DFT (PBEsol) gives Ag substituting for Cu in Nb4CuSi (space group P4/mcc) (1 in 8) a DOS within ~0.4 eV of E_F of 0.876 states/eV per atom.

DFT (PBEsol) predicts that the (001) surface of Pt2Pd8Sn (space group C2/m) (5.9 Å film) has a WF of 5.10 eV.

HSEsol gives the (100) surface of Al2BP2As (space group I-4m2) (3.6 Å film) an E_vac − E_VBM of 5.69 eV.

r2SCAN+rVV10 gives a Mn_{V} center in Nb₂VAu₂ (space group #139) (substituted fraction x = 1/5) a substitutional energy of 0.64 eV.

HISS+SOC predicts that a sheet of UO2F2 (space group R-3m) (3 layers) has an E_vac − E_VBM of 11.01 eV.

rVV10 gives a V_{S}⁰ center (next to 3 Nb) in PtNb₂S₄Se₂ (space group #12) (27-site supercell) a DOS within ~0.4 eV of E_F of 0.296 states/eV per atom.

HSE06 hybrid DFT predicts that ordered GaTa₀.₇₅Nb₀.₂₅O₄ (space group #5) has a volumetric mass density of 7.634 g/cm3, an average nearest-neighbor distance of 1.924 angstrom, a unit-cell edge length a of 9.199 angstrom, a b-axis lattice constant of 11.16 angstrom, a length of lattice vector c of 6.742 angstrom and a conventional unit cell angle β of 132.6 °.

PET-OMat-S (machine-learned potential) gives ordered Zr₀.₅Ti₀.₅As (space group #160) a mean atomic volume of 19.1 A^3/atom.

r2SCAN+rVV10 predicts that a Sb_{Te} center (site 1 of 3) in ordered MoVS₂.₅Te₁.₅ (space group #156) (substituted fraction x = 1/9) has a substitutional energy of 0.84 eV.

HSE06 hybrid DFT predicts that ordered Hf₀.₅Zr₀.₅O₂ (space group #141) has a mean atomic volume of 10.7 A^3/atom.

HSE06 hybrid DFT gives BeCu₂Br₄ (100) (space group #121) (film thickness 11.2 Å) an average nearest-neighbor distance of 2.251 angstrom, a film thickness (nucleus to nucleus) of 11.37 angstrom and a shortest interatomic distance of 2.136 angstrom.

r2SCAN meta-GGA gives FeIn2Se4 (space group I-4) a unit-cell edge length a of 5.830 angstrom and a length of lattice vector c of 11.43 angstrom.